r2SCAN run on SrLaSi4 (100) in I-4m2, 4.4 Å film finished: E_vac − EF = 2.99 eV
HSE06 run on Mg4Pt3 (0001) in R-3m, 7.1 Å film finished: E_vac − EF = 3.21 eV
HISS run on TaPd2 in Immm, (010) surface, 3.8 Å film finished: E_vac − EF = 5.21 eV
HSEsol run on CaMn4Ge6 (001) in I-42m, 8.7 Å film (remark: doubtful) finished: E_vac − EF = 5.07 eV